crystal	symmetry	theory	shear modulus (Hill average) [GPa]	Young's modulus (Hill average) [GPa]	Poisson's ratio (Hill average)	longitudinal speed of sound in a polycrystal [km/s]	transverse speed of sound in a polycrystal [km/s]	elastic Debye temperature [K]
WMoRh2	Pmm2	MACE-MPA-0 (machine-learned potential)	134.5	351.4	0.306	5.955	3.146	426.1